Calculated properties

hydroxylated monoclinic HfO2(-111), with 2.3 terminal OH and 2.3 bridging OH per nm², Cl atom (bonded to Nb; Cl-Nb 2.33 Å) of intact adsorbed NbCl5, coverage 0.76 per nm²
functional: r2SCAN on r2SCAN+rVV10 geometries
remark: a bond of the surface opens
Bader charge of Cl (ground state): -0.52 e
Bader charge of Cl (with the core hole, counting its charge): 0.09 e
adsorbate's gain of Bader electrons with the core hole (which overstates the charge transfer): 0.27

α-cristobalite SiO2(101) surface with 4.9 single silanol groups per nm², band of the bend of OH bonded to Si (mixed with the Si-O stretch of OH bonded to Si; motion of the slab's own bonds; the higher in wavenumber of 2 such; one mode per cell) at the reacting site before the step O-SiMe3* + [AlMe2(OiPr)]2 → O-Al2Me3(OiPr)2* + SiMe4 (earlier: SiMe3(NMe2) binds at O-H and loses NMe2 as HNMe2), simulation cell of 1.6 nm²
functional: rev-vdW-DF2
remark: not checked against measurements
infrared intensity (per cell, field normal to the surface): 5.3 km/mol

elementary step *SiClCH3 → *SiCH3 + *Cl on the Ni/Si-terminated (010) facet of NiSi in the cell setting with b < a < c
functional: optB88-vdW//rev-vdW-DF2
remark: not checked against measurements
reaction energy (each species adsorbed separately): -0.21 eV

gaseous Ti(C13H21)2H (C13H21 has SMILES Cc1c(C)c(C)[c-](C(C)(C)C)c1C), from the solid, SG P-1, 4 formula units in the primitive cell, crystallographic disorder modelled as ordered
functional: r2SCAN on an unrelaxed geometry taken from a crystal
energy of the S = 3/2 state relative to the S = 1/2 state: 244 kJ/mol

Sn at the grain boundary of a Σ7 (321)[-111] symmetric tilt bicrystal of bcc Mo, substitutional solute on the Mo site, 2.69 atoms nm⁻²
functional: PBEsol + Landauer transport
remark: the same calculation in r2SCAN missed its lab check on pure metals' clean boundaries; may not be converged
specific resistance added to the clean boundary's: 0.157 fΩ m²
specific resistance: 0.895 fΩ m²
mean electron reflection probability: 52.5 %
Landauer conductance per area: 0.5861 ×10¹⁵ S/m²

α-GeSe [Pnma], Nb on Ge's site
functional: DD-RSH-CAM
remark: less sure for a partly filled d or f shell
transition level above valence band (+1/0): 0.46 eV
transition level below conduction band (+1/0): 0.85 eV

monoclinic (P21/c) HfO2 with Ce on 6.25% of the cation sites, clamped to the polar phase's (001) plane at +1% biaxial strain, in its own lowest orientation, one quasi-random Hf30Ce2O64 cell
functional: LDA
remark: not checked against measurements
energy relative to the polar Pca21 film: -33.3 meV per formula unit

GaP [F-43m], S on P's site at the P core of the 30° Shockley partial, Burgers vector 1/6⟨112⟩, line along ⟨110⟩, glide plane (111), core structure: glide set, with its core atoms paired along the line, one defect per 15.4 Å of line
functional: HSE06 on r2SCAN geometries
remark: the same calculation in r2SCAN missed its lab check in Si; includes the potential of a charged line, which depends on the cell
binding energy to the dislocation (positive if they attract, Fermi level 0.36 eV above the valence band): -0.02 eV
binding energy to the dislocation (positive if they attract, Fermi level 1.34 eV above the valence band): 1.37 eV

rutile stannic oxide, nitrogen-nitrogen pair (NO–NO), charge +1, spin 1/2, about C1 symmetry, nucleus: N with 1 N at 1.42 Å and 3 Sn at 2.14 to 2.23 Å, part of the defect, 1.42 Å from the atom with the most spin
functional: r2SCAN on HSE06 geometries
remark: this charge is never the stable one
net spin on the atom (in its Voronoi cell): 0.177 electrons

amorphous indium-gallium oxide (1:1 In:Ga), O atom (bonded to 2 In and 1 Ga; 3.54 Å from the defect) at an O vacancy holding two H (charge +2; as one H on metal and a hydroxyl; the missing O was bonded to 3 In and 1 Ga; nearest metals In at 2.0 Å, In at 2.2 Å, Ga at 2.4 Å, In at 2.8 Å and In at 3.8 Å)
functional: r²SCAN
remark: not checked against measurements; a learned potential made the glass; without the cell's charged background, about 0.2 eV higher per unit of positive charge; with the core hole its sign may differ
initial-state O 1s binding-energy shift (relative to its element's mean in the defect-free film): 0.10 eV
initial-state O 1s binding-energy shift (relative to the same atom without the defect): 0.13 eV

rutile germania, iron dopant on a germanium site (FeGe), charge +1, spin 3/2, about D2h symmetry, nucleus: Ge with 6 O at 1.87 to 1.97 Å, 3.47 Å from the atom with the most spin, mean of 4 alike
functional: r2SCAN on HSE06 geometries
net spin on the atom (in its Voronoi cell): 0.001 electrons

reaction N2H4* → 2 NH2* on Ru(10-15) precovered with 2.4 Me-amd per nm², 1.69 nm² cell, Me-amd: N,N'-dimethylacetamidinate
functional: rev-vdW-DF2
N-N distance in the transition state (breaking bond): 1.89 Å
magnitude of the transition state's imaginary frequency (rigid slab): 390 cm-1
net Bader charge on the adsorbate in the transition state: -0.13 e
zero-point correction to the forward barrier: -0.10 eV

uncovered (110) surface of TiO2 with the rutile structure, ordered monolayer of the phosphonic acid C11H23O3P (R-PO(OH)2 → RPO3H* + H*, R = undec-10-enyl, H* on a surface anion)
functional: rev-vdW-DF2
remark: not checked against measurements; sensitive to the slab's thickness; a small difference, which magnifies errors; at one density or more, not every molecule is bonded to the surface; at one density or more, protons moved, so the layer isn't quite the equation's product
reaction energy per added molecule (on going from 3.49 to 5.23 per nm², negative if favourable): -1.7 eV

amorphous 3:1:1 indium-gallium-zinc oxide, O atom (bonded to 3 In and 1 Zn; 2.97 Å from the defect) at an O vacancy holding one H (charge +1; as H on metal; the missing O was bonded to 2 In, 1 Ga and 1 Zn; nearest metals Ga at 1.8 Å, Zn at 2.3 Å, In at 2.6 Å, In at 2.9 Å and In at 3.1 Å)
functional: r²SCAN
remark: not checked against measurements; a learned potential made the glass; without the cell's charged background, about 0.2 eV higher per unit of positive charge; with the core hole its sign may differ
initial-state O 1s binding-energy shift (relative to its element's mean in the defect-free film): 0.17 eV
initial-state O 1s binding-energy shift (relative to the same atom without the defect): 0.06 eV

reaction Ru(EtCp)2* → Ru(EtCp)* + (EtCp)* on Al-terminated RuAl(100) precovered with 6.2 CH3 per nm², A = 1.61 nm²
functional: RPBE//rev-vdW-DF2
remark: only an estimate, as no saddle converged
energy of the transition state relative to the gas-phase reactant: 4.30 eV

adsorbate-free Co (0001) facet, surface Co atom (bonded to H and 9 Co, and to N of the adsorbate; 0.2 Å above the adsorbate-free surface's top heavy atom) beside the adsorbed product of the step NH3 → NH2* + H* (NH3 dissociates at a bond to H), surface concentration Γ = 1.19 nm⁻²
functional: r2SCAN on r2SCAN+rVV10 geometries
remark: the product may have lower forms
Bader charge of Co (ground state): 0.27 e
Bader charge of Co (with the core hole, counting its charge): 0.12 e
local spin moment of Co (ground state): 1.81 μB
local spin moment of Co (with the core hole): 0.49 μB

amorphous 1:1:4 indium-gallium-zinc oxide, O atom (bonded to 1 In, 1 Ga and 1 Zn; to 1 In, 1 Ga and 2 Zn without the defect; 2.10 Å from the defect) at an O vacancy with one H 3.8 Å away (charge -1; as H on metal; the missing O was bonded to 1 In, 1 Ga and 2 Zn; the metals nearest to the vacant site are Zn at 1.6 Å, In at 1.6 Å, Zn at 2.1 Å, Zn at 2.4 Å and Ga at 2.9 Å)
functional: r²SCAN
remark: not checked against measurements; a learned potential made the glass; it may ionize in a larger cell; metals trap two of the electrons, and in HSE06 such forms are almost never as stable as charge +1; without the cell's charged background, about 0.2 eV higher per unit of positive charge; with the core hole its sign may differ
initial-state O 1s binding-energy shift (relative to its element's mean in the defect-free film): -0.40 eV
initial-state O 1s binding-energy shift (relative to the same atom without the defect): -0.24 eV

beta-Ga2O3 [C2/m], Ca on Ga's site next to interstitial Li, charge +1, spin 1/2, on the Ga site with 6 O at a mean 2.00 Å, about C1 symmetry, nucleus: O with 3 Ga at 1.84 to 1.97 Å, 2.78 Å from the atom with the most spin
functional: r2SCAN on HSE06 geometries
remark: in a test radical the isotropic part was over 25% off the all-electron value
isotropic ¹⁷O hyperfine coupling a: -20.2 MHz
axial ¹⁷O hyperfine coupling b (A∥ = a + 2b): -17.7 MHz

zirconium orthosilicate [I4_1/amd], aluminum-phosphorus pair (AlSi–PSi), charge 0, atom: O with 1 P at 1.54 Å and 2 Zr at 2.22 to 2.37 Å, 1.5 Å from the defect
functional: r²SCAN
Bader charge of O (ground state): -1.49 e
change in the Bader charge of O (from the perfect crystal): -0.01 e

Ga3AlP4 [P-43m], K on Ga's site, an ordered alloy
functional: r²SCAN
Bader charge of the K atom (defect charge 0): 0.73 e
Bader charge of the K atom (defect charge -1): 0.72 e
Bader charge of the K atom (defect charge -2): 0.72 e

otherwise H-saturated Si(110) surface, band of the bend of OH bonded to Si (mixed with the Si-O stretch of OH bonded to Si; motion of the slab's own bonds; one mode per cell) at the reacting site after the step H2O(g) → OH* + H* (at two bonded surface atoms (bare Si and bare Si)), simulation cell of 1.3 nm²
functional: rev-vdW-DF2
remark: not checked against measurements; the product may have lower forms
infrared intensity (per cell, field normal to the surface): 7.8 km/mol

P6₃mc phase of ZnO with 1.39% of its zinc atoms replaced by niobium (5.9×10²⁰ cm⁻³), dopants neutral and periodically arranged, cell fixed at undoped r2SCAN, Wyckoff site symmetry m, no SOC
functional: TASK on r2SCAN geometries
remark: not checked against measurements; another form is close in energy, and other methods may prefer it
Fermi level above the conduction band edge (undoped host with as many electrons in rigid bands): 1.139 eV
density of states at the Fermi level (undoped host with as many electrons in rigid bands): 2e+21 per eV per cm³

shorted metal-insulator-metal capacitor with CoAl(110) electrodes and a wurtzite ZnO(0001) dielectric, 8 cation planes thick, CsCl-type CoAl strained to fit the film, single domain
functional: PBEsol with a finer k-mesh on r2SCAN+rVV10 geometries
remark: the same calculation in r2SCAN+rVV10 missed its lab check; an interface reacted; carriers spilled into the film in r2SCAN+rVV10, so barriers and fields reflect a pinned band edge, not the interface; includes any change in the interface's bonding
change in the electron barrier on polarization switching (pointing away from the electrode minus toward it): -0.96 eV

gallium(III) nitride, aluminum-manganese pair (AlGa–MnGa), charge 0, spin 2, about Cs symmetry, nucleus: Ga with 4 N at 1.94 to 1.95 Å, 3.2 Å from the atom with the most spin, mean of 2 alike
functional: HSE06
remark: the isotropic part lacks core polarization
principal ⁶⁹Ga hyperfine value (smallest in size): 14.9 MHz
principal ⁶⁹Ga hyperfine value (middle in size): 15.4 MHz
principal ⁶⁹Ga hyperfine value (largest in size): 18.8 MHz

amorphous gallium-zinc oxide (5:1 Ga:Zn), O atom (neighbours Ga at 1.80 Å (which has 4 O), Ga at 1.83 Å (5 O), Zn at 2.07 Å (4 O)), defect-free, melt-quenched sample 4
functional: HSE06 ΔSCF on r2SCAN geometries
remark: not checked against measurements; a learned potential made the glass
core-level O 1s binding-energy shift (relative to its element's mean in the defect-free film): -0.15 eV

MoOCl4 + CH3CH2OH → MoO(CH3CH2O)Cl3 + HCl (gas-phase protonolysis)
functional: transition-state theory with Eckart tunneling on PW6B95-D3(BJ)//ωB97X-D3(BJ)
remark: the same calculation in ωB97M-V missed its lab check on rates
log10 of the rate constant in cm³ molecule⁻¹ s⁻¹ (100 °C, high-pressure limit): -15.5
log10 of the rate constant in cm³ molecule⁻¹ s⁻¹ (200 °C, high-pressure limit): -15.4
log10 of the rate constant in cm³ molecule⁻¹ s⁻¹ (300 °C, high-pressure limit): -15.3
log10 of the rate constant in cm³ molecule⁻¹ s⁻¹ (400 °C, high-pressure limit): -15.1

HfO2:Er (Pca2₁, 6.25% cation-site substitution, 1.56% of O sites vacant for charge balance), (001) thin film, in-plane biaxial strain 0%, one Hf30Er2O63 quasirandom supercell, homogeneous ferroelectric switching with the path passing through the tetragonal polymorph
functional: HSE06 on r2SCAN+rVV10 geometries
remark: not checked against measurements; the tetragonal structure is no minimum here, so the path may pass by others
switching barrier: 66.7 meV per formula unit

first TS of the aqueous Ti(OH)3-OTi(OH)3 + HBr reaction (Ti-O bond breaking, cluster model of TiO2), 3 further explicit waters, etchant at 1 mol/L, its parts already together, a path on which the metal first binds the new group; at this point: Ti-Br forms
functional: ωB97M-V/SMD//B3LYP-D4
Ti-O Wiberg bond order (bond to the leaving group): 0.70
intrinsic atomic orbital charge on the central Ti: 1.52 e
intrinsic atomic orbital charge on the leaving O: -0.78 e
Ti-Br Wiberg bond order (forming bond): 0.15

reaction Ni(PF3)* → Ni* + PF3* on Ni-terminated δ-Ni2Si(100) (axes b < a < c) precovered with 15.3 Si per nm², A = 1.05 nm²
functional: RPBE//rev-vdW-DF2
remark: it binds differently on the clean surface; the clean surface's value is doubtful
energy of the transition state less that on the clean surface, both relative to the gas: 0.40 eV

amorphous In-Ga-Zn oxide (In:Ga:Zn = 2:1:2), Ga atom (bonded to 5 O; 3.84 Å from the defect) at an O vacancy holding one H (charge -1; as H on metal; the missing O was bonded to 1 In, 1 Ga and 1 Zn; nearest metals Ga at 1.8 Å, Zn at 1.9 Å, Zn at 2.5 Å, In at 2.7 Å and Ga at 3.6 Å)
functional: LAK on r2SCAN geometries
remark: such values missed their lab check; a learned potential made the glass; it may ionize in a larger cell; metals trap two of the electrons, and in HSE06 such forms are almost never as stable as charge +1
quadrupole coupling C_Q of ⁷¹Ga: -20.6 MHz

HfO2:Ba (Pca2₁, 6.25% cation-site substitution, 3.12% of O sites vacant for charge balance), (001) film, biaxial strain ε = +2%, one Hf30Ba2O62 quasirandom cell, lowest-lying unconstrained +P to −P path found, 32 f.u.
functional: HSE06 on r2SCAN+rVV10 geometries
remark: not checked against measurements
switching barrier: 22.7 meV per formula unit

rutile-phase TiO2 containing 4 Zn and 8 Ta in place of Ti atoms per 12 formula units, space group P42/mnm, lowest-energy configuration sampled, fully relaxed at zero pressure
functional: LDA
remark: not checked against measurements
calculated band gap: 2.79 eV